Computed values

Within r2SCAN meta-GGA, the (11-22) hexagonal tantalum mononitride surface [P-6m2] (WC-type structure, 15.4 Å slab, relaxed in the 1×1 cell, cut between atomic planes 1.03 Å apart, with Ta and N outermost on both sides, for the N atom 1.10 Å below the outermost atom) is found to have an outward displacement from the bulk site of -0.10 Å, a lateral displacement from the bulk site of 0.04 Å, a Bader charge of -1.62 e and a shortest N-Ta distance of 2.134 Å.
the SiHCl2 + Br⁻ channel of DEA to gaseous SiHCl2Br was studied in CCSD(T)//ωB97X-D3(BJ) (remark: not checked against measurements), where its thermochemical threshold energy at 0 K equals 0.70 eV.
Within HSE06 on r²SCAN+rVV10 geometries, layered hexagonal GaN co-doped with 4.17 cat% Ca and 4.17 cat% Ti, held flat (stress-free, one quasi-random Ga44Ca2Ti2N48 cell) (remark: this method missed its lab check) is found to have a calculated band gap (counting any defect levels) of 2.7 eV.
Within transition-state theory on r²SCAN+rVV10, dichlorobis(cyclopentadienyl)hafnium adsorbed on a full inhibitor layer of butanethiol (bound by BuSH → C4H9S* + ½ H2; 6.1 per nm²), less one molecule per cell, on bare Cu(111) (1.48 nm² cell) (remark: not checked against measurements; with estimated vibrations) is found to have a Arrhenius activation energy of molecular desorption (250 °C) of 0.52 eV, a log10 of the prefactor of molecular desorption in s⁻¹ (250 °C) of 17.6, a log10 of the rate constant of molecular desorption in s⁻¹ (150 °C) of 11.4 and a log10 of the rate constant of molecular desorption in s⁻¹ (250 °C) of 12.6.
Within PBE0-D3(BJ)//ωB97X-D3(BJ), the gas-phase dissociative ionization e⁻ + nPr → C2H5 + CH2⁺ + 2 e⁻ (parent molecule: propyl radical) (remark: not checked against measurements) is found to have a thermochemical threshold energy at 0 K of 14.62 eV.
gaseous HfF4(CO) (name: carbonyltetrafluorohafnium) was studied in B2GP-PLYP-D3(BJ)//ωB97X-D3(BJ) (remark: not checked against measurements; DFT may falsely share the charge between the ion's pieces), where its adiabatic ionization energy (the cation is in loosely held pieces) equals 12.41 eV.
Within r²SCAN molecular dynamics, the recoil ejection of O from the surface of initially bare TiN(100), then modified (N replaced by O: 5.6 per nm²) (kick along the outward normal to the O atom, which has 5 O-Ti bonds to the surface and lies 0.16 Å below the highest atom, 0.71 nm² cell at 0 K, one trajectory after a recoil of 9.549 eV) is found to have a gain in potential energy (at 49.33 fs) of 7.81 eV and a gain in potential energy (at 59.49 fs) of 7.91 eV.
Within scalar-relativistic r²SCAN, a neutral Al atom interacting with a neutral Cl atom in vacuum (lowest electronic state found, spin-unrestricted) is found to have a net number of unpaired spins (0.9 Å apart) of 0.00, a net number of unpaired spins (1 Å apart) of 0.00, a net number of unpaired spins (1.1 Å apart) of 0.00, a net number of unpaired spins (1.2 Å apart) of 0.00, a net number of unpaired spins (1.3 Å apart) of 0.00 and a net number of unpaired spins (1.4 Å apart) of 0.00.
Within ωB97M-V//r²SCAN+rVV10, the reaction O-H* + AlMe3 → O-AlMe2* + CH4 (first ligand exchange) on amorphous InGaZnO4 with 6.9 OH per nm² (1.16 nm² cell) (remark: not checked against measurements; one patch of a glass that a learned potential made) is found to have an adsorption energy before reaction (negative if bound) of -1.79 eV, a reaction energy (from the separated reactants to the separated products) of -3.05 eV, a reaction energy (from the separated reactants to the separated products, at the best site found) of -3.13 eV, a reaction energy (from the separated reactants to the adsorbed products, before desorption) of -3.35 eV and a desorption energy of the gaseous product of 0.30 eV.
Within optB88-vdW//rev-vdW-DF2, dissociation of adsorbed cyclo[C(CH(CH3)2)CH2CH2CH(CH3)CH2CH2] into cyclo[C(CH(CH3)2)CH2CH2CH(CH3)CH2CH]* and H* on Ru(10-11) (remark: the same calculation in rev-vdW-DF2 missed its lab check) is found to have an activation barrier from the adsorbed reactant of 0.05 eV.
Within HISS, oxygen vacancy near the a-HfO2/a-SiO2 interface (2.7 Å into the amorphous HfO2 from interface 1, at a site bonded to 3 Hf) (remark: one site in one model; includes a wider rearrangement of the stack; not converged with the cell's size; a lower structure may be missing; the same calculation in HSE06 missed its lab check) is found to have an effective correlation energy U (charge +1) of 0.40 eV.
NH adsorbed on hydroxylated anatase TiO2(001), with 4.7 terminal OH per nm² (coverage 0.78 per nm², intact) was studied in r²SCAN+rVV10 (remark: not checked against measurements; the real surface's reconstruction is left out; at best metastable, as a reacted form is lower in r2SCAN+rVV10), where its adsorption energy (negative if bound) equals -1.62 eV.